Computed values

With MS0, we obtain for Ag₂CaGeS₄ (#23) (+1.5% uniaxial strain along [100], other dimensions held) an energy relative to the unstrained cell of 1.357 meV/atom and a uniaxial stress, positive in tension of 1.465 GPa.
With HSE06, we obtain for SrP₂O₆ (#162) an electron effective mass of 0.53 electron masses.
Calculations on Y2LuAlO (P4/mmm) with PBEsol (remark: doubtful: the cell and its end members may not have kept one structure) yield an energy of mixing from Y3AlO and Lu3AlO in the Pm-3m structure of 0.176 meV/atom.
Calculations on the cadmium vanadium oxide CdV₂O₆ (#38) with SevenNet-l3i5+D3(BJ) (machine-learned potential) yield a bulk modulus of 47 GPa.